DD-r²SCAN predicts that a H–vacancy defect pair (H<sub>i</sub>–V<sub>O</sub>) in c-In<sub>2</sub>O<sub>3</sub> (spin magnetic moments of 0 and 1 μB in charge states +3 and +2, respectively) (remark: one charge is never the lowest (negative U); the pair isn't bound at some charges; the host also self-traps holes; such values missed their lab check) has a vertical emission energy if radiative (hole capture at charge +2) of 2.07 eV. DFT-r2SCAN gives N-site Ge (Ge<sub>N</sub>) in β-Si<sub>3</sub>N<sub>4</sub> (on N bonded to 3 Si at 1.73 Å on average, magnetization 1 μB per cell at charge +2 and 0 μB per cell at charge +1) (remark: one charge is never the lowest (negative U); one charge would lose its carrier to a band; such energies were too low in their lab check) a vertical emission energy if radiative (electron capture at charge +2) of 4.41 eV and a vertical photoionization energy (hole release from charge +2) of 0.58 eV. HISS predicts that a vacancy of In in zinc-blende InP (space group F-43m) (net spin 2 μB at charge -1 and 1 μB at charge -2) (remark: the same atoms are lower as another defect; the spin is unsure; such values missed their lab check) has a vertical emission energy if radiative (electron capture at charge -1) of 0.28 eV, a vertical photoionization energy (electron release from charge -2) of 1.15 eV, a vertical emission energy if radiative (hole capture at charge -2) of 0.57 eV and a vertical photoionization energy (hole release from charge -1) of 1.45 eV. DFT-HSE06 predicts that interstitial Au (Au<sub>i</sub>) in sapphire (Al<sub>2</sub>O<sub>3</sub>) (spin magnetic moments of 1 and 0 μB in charge states +2 and +1, respectively) (remark: the same atoms are lower as another defect; it has rearranged away from the named sites; such energies were too low in their lab check) has a vertical emission energy if radiative (electron capture at charge +2) of 3.56 eV, a vertical photoionization energy (electron release from charge +1) of 6.58 eV, a vertical emission energy if radiative (hole capture at charge +1) of 1.53 eV and a vertical photoionization energy (hole release from charge +2) of 4.55 eV. HISS predicts that interstitial Fe in 4H-SiC (space group P63mc) (net spin 3 μB at charge +1 and 2 μB at charge 0, in a metastable form at charge 0) (remark: such values missed their lab check) has a vertical emission energy if radiative (electron capture at charge +1) of 0.63 eV, a vertical photoionization energy (electron release from charge 0) of 1.43 eV, a vertical emission energy if radiative (hole capture at charge 0) of 2.25 eV and a vertical photoionization energy (hole release from charge +1) of 3.05 eV. DD-r²SCAN predicts that O-site S (S<sub>O</sub>) in monoclinic ZrO<sub>2</sub> (O sublattice position coordinated by 3 Zr atoms, mean separation 2.09 Å, total spin magnetization 0 μB (charge state +6), 1 μB (charge state +5), metastable state of the +5 defect) (remark: it has rearranged away from the named sites; one charge is never the lowest (negative U); an unsure charge correction; the host also self-traps holes; such values missed their lab check) has a vertical emission energy if radiative (hole capture at charge +5) of 3.43 eV. DFT-HSE06 gives a Si-site vacancy (V<sub>Si</sub>) in zircon-type HfSiO<sub>4</sub> (spin magnetic moments of 3 and 2 μB in charge states +1 and 0, respectively) (remark: the same atoms are lower as another defect; the spin is unsure; such energies were too low in their lab check) a vertical emission energy if radiative (electron capture at charge +1) of 4.25 eV, a vertical photoionization energy (electron release from charge 0) of 7.06 eV, a vertical emission energy if radiative (hole capture at charge 0) of 0.19 eV and a vertical photoionization energy (hole release from charge +1) of 2.99 eV. DFT-r2SCAN gives interstitial N (N<sub>i</sub>) in GaN (spin magnetic moments of 1 and 2 μB in charge states +2 and +1, respectively) (remark: one charge would lose its carrier to a band; such energies were too low in their lab check) a vertical emission energy if radiative (electron capture at charge +2) of 1.66 eV and a vertical photoionization energy (hole release from charge +2) of 0.71 eV. DFT-HSE06 gives a vacancy–Hf defect pair (V<sub>O</sub>–Hf<sub>Si</sub>) in α-quartz SiO<sub>2</sub> (space group P3<sub>2</sub>21) (total magnetic moment 0 μB for q = +2 and 1 μB for q = +1, metastable configuration at q = +1) (remark: it has rearranged away from the named sites; one charge is never the lowest (negative U); an unsure charge correction; such energies were too low in their lab check) a vertical emission energy if radiative (electron capture at charge +2) of 1.05 eV, a vertical photoionization energy (electron release from charge +1) of 4.59 eV, a vertical emission energy if radiative (hole capture at charge +1) of 3.24 eV and a vertical photoionization energy (hole release from charge +2) of 6.77 eV. DFT-HSE06 gives Al-site Ru (Ru<sub>Al</sub>) in AlN (spin magnetic moments of 1 and 0 μB in charge states +2 and +1, respectively) (remark: such energies were too low in their lab check) a vertical emission energy if radiative (electron capture at charge +2) of 4.12 eV, a vertical photoionization energy (electron release from charge +1) of 5.35 eV, a vertical emission energy if radiative (hole capture at charge +1) of 0.24 eV and a vertical photoionization energy (hole release from charge +2) of 1.48 eV. DFT-r2SCAN predicts that an O–C defect pair (O<sub>i</sub>–C<sub>i</sub>) in Si (spin magnetic moments of 1 and 0 μB in charge states +1 and 0, respectively) (remark: such energies were too low in their lab check) has a vertical emission energy if radiative (electron capture at charge +1) of 0.52 eV, a vertical photoionization energy (electron release from charge 0) of 0.67 eV, a vertical emission energy if radiative (hole capture at charge 0) of 0.10 eV and a vertical photoionization energy (hole release from charge +1) of 0.26 eV. HISS predicts that O-site N (N<sub>O</sub>) in monoclinic Ga<sub>2</sub>O<sub>3</sub> (on O bonded to 3 Ga at 1.91 Å on average, magnetization 1 μB per cell at charge +4 and 0 μB per cell at charge +3) (remark: it has rearranged away from the named sites; the same atoms are lower as another defect; one charge is never the lowest (negative U); the spin is unsure; such values missed their lab check) has a vertical emission energy if radiative (electron capture at charge +4) of 1.86 eV.